DFT results

r2SCAN+rVV10 run on F-covered RuAl(110) at a coverage of 16.0 F atoms/nm², starting from the clean surface, 1.00 nm² cell (remark: a rebuilt layer, which a real surface needn't reach; r2SCAN+rVV10's magnetism here may be an artefact) finished: average Bader atomic charge before the modification, for lifted surface Al bonded to 4 of the added F = 1.72 e, post-modification mean Bader charge, lifted surface Al bonded to 4 added F = 2.63 e